Calculated properties

r2SCAN+rVV10 predicts that a free-standing (100) film of 6 cation layers cut from monoclinic (P21/c) Hf0.5Zr0.5O2 (Hf and Zr in alternate planes, with 1 H2O taken up on each face per 27 Å² cell) (remark: not checked against measurements) has a mean cation Bader charge in cation layer 1 (counted from the surface, mean of both faces) of 2.63 e, a mean cation Bader charge in cation layer 2 (counted from the surface, mean of both faces) of 2.66 e and a mean cation Bader charge in cation layer 3 (counted from the surface, mean of both faces) of 2.66 e. LAK on r2SCAN geometries gives an O atom (bonded to 3 In at 2.06 to 2.18 Å) (the lower in coupling of 2 such) in amorphous InZnO_x (In/Zn = 5/1) (no defects, quench #2) (remark: such values missed their lab check; a learned potential made the glass) a quadrupole coupling C_Q of ¹⁷O of 3.38 MHz.